Computed values

ScS, film, in (001) orientation,, thickness of about 8 Å, with substitution of the outermost Sc by In by PBEsol -> work function 4.5 eV
rhombohedral ordered Al0.5In0.5GaO3 (space group R3) by MACE-MPA-0 (machine-learned potential) -> B_0 184 GPa
monoclinic NbTi2N3 (space group C2/m), (100) surface, 6.5 Å thick film by PBE -> mean nearest-neighbor separation 2.062 Å, slab thickness d between the centres of the outermost atoms 4.460 Å, shortest interatomic distance 1.987 Å
orthorhombic ZnMg2O3 (space group Immm), (001) surface, 9.1 Å thick film by HSE06@PBE -> ionization energy 5.8 eV
CoCu (space group P-6m2), (11-20) surface, 8.6 Å film by RPBE (remark: doubtful: it includes the strain energy of another functional's geometry) -> surface formation energy 1.7 J m⁻²
orthorhombic Ga3P2As (space group Imm2), neutral V_Ga (next to 1 As and 3 P), 30-site supercell, all Δμ = 0 relative to the elemental phases by PBEsol -> formation energy 4.0 eV
monoclinic Cu5Ni (space group C2/m), (010) surface, 3.8 Å thick film by PBE (remark: doubtful: it includes the strain energy of another functional's geometry) -> surface formation energy 1.6 J m⁻²
monoclinic ordered Sc0.5In0.5N (space group C2/m), (100) surface, 20.4 Å thick film by LDA -> ionization energy 4.4 eV
hexagonal Os (space group P6_3/mmc), neutral H_i, 36-site supercell, all Δμ = 0 relative to the elemental phases by r2SCAN -> formation energy 0.9 eV
monoclinic SiC (space group Cm) by LDA (remark: doubtful) -> D(E) averaged from about 0.4 eV below to about 0.4 eV above E_F 0.125 states/eV per atom
rhombohedral ordered AlP0.25As0.75 (space group R3m), Si_Al (site 1 of 4), +3% (0001) biaxial strain ({111} of the parent cubic lattice), 1 out of 16 replaced by PBEsol -> lattice parameter along the a axis 4.097 Å, cell length c 38.05 Å, mean dopant-site bond length (CN = 4) 2.396 Å, change in cell volume per atom -0.883 %
monoclinic W3Ge2Si4 (space group C2/m) by PBEsol -> B_0 218 GPa
cubic Rb2MgCaF6 (space group Fm-3m) by PBE -> atomic volume 16 A^3/atom
LaCo2Ge (space group R-3m) by r2SCAN -> D(E) averaged from about 0.4 eV below to about 0.4 eV above E_F 0.847 states/eV per atom
wurtzite ZnSe (space group P6_3mc), (10-10) surface, 10.3 Å thick film by PBEsol -> surface formation energy 0.4 J m⁻²; vs experimental value: ZnSe (F-43m): surface energy = 0.6 J/m² ((110) face, fracture energy, fracture experiments)
AlNbO4 (space group Cmmm) by PBE -> orientationally averaged effective hole mass (harmonic average) 1.667 m_0
tetragonal VIr, (110) surface, 5.8 Å thick film by PBEsol -> D(E) averaged from about 0.2 eV below to about 0.2 eV above E_F 1.244 states/eV per atom
cubic ordered SnAs0.75P0.25 (space group Pm-3m) by PBEsol -> lattice parameter along the a axis 5.673 Å
trigonal AlBNP (space group P3m1), (11-20) surface, 7.9 Å thick film by HSE06@PBE -> ionization energy 5.6 eV
trigonal GaBP2 (space group P3m1), Ge_Ga, site fraction 1/9 by PBEsol+D3(BJ) -> computed widest band gap in the vicinity of the Fermi level 0.245 eV, computed electronic gap between occupied and empty levels 0.000 eV
hexagonal Al5W (space group P6_322) by PBE -> D(E) averaged from about 0.4 eV below to about 0.4 eV above E_F 0.195 states/eV per atom
orthorhombic ordered Ba0.5Sr0.5HfO3 (space group Cmmm) by r²SCANh -> computed widest band gap in the vicinity of the Fermi level 5.009 eV, computed electronic gap between occupied and empty levels 5.009 eV
rutile SnO2, (100) surface, 11.9 Å thick film by PBE (remark: doubtful: it includes the strain energy of another functional's geometry) -> surface formation energy 1.0 J m⁻²
zinc-blende Si0.5Sn0.5, (110) surface, H-terminated 10.7 Å slab by PBE+D2 -> ionization energy 4.6 eV
vacancy-ordered double perovskite Cs2SnCl6 (space group Fm-3m) by PBEsol -> lattice parameter along the a axis 10.34 Å, mass density 3.585 g cm⁻³, mean nearest-neighbor separation 2.719 Å, shortest interatomic distance 2.451 Å; vs experimental value: a = 10.35 Å (K2PtCl6 type)
hexagonal Cu6RhIr (space group P-6m2), neutral Rh_Cu (site 1 of 2), supercell size: 24 atoms by PBE -> D(E) averaged from about 0.4 eV below to about 0.4 eV above E_F 0.877 states/eV per atom
tetragonal Pt4Ru (space group I4/mmm) by PET-MAD-S 1.6 (machine-learned potential) -> B_0 232 GPa
Ti4CN (space group I-4m2), (100) surface, 8.3 Å film by vdW-DF-cx (remark: doubtful: it includes the strain energy of another functional's geometry) -> surface formation energy 2.3 J m⁻²
rhombohedral ordered In0.5Al0.5P0.5Sb0.5 (space group R3m) by LDA -> D(E) averaged from about 0.2 eV below to about 0.2 eV above E_F 0.083 states/eV per atom
C, F_C in a sheet, site fraction 1/32 by HSE06+D3(BJ) (remark: doubtful) -> work function 5.0 eV
orthorhombic VTiSi4 (space group F222) by PET-MAD-S 1.6 (machine-learned potential) (remark: without LO-TO splitting) -> top zone-centre optical mode 461 cm^-1
cubic InPd (space group Pm-3m) by PBEsol -> atomic volume 17 A^3/atom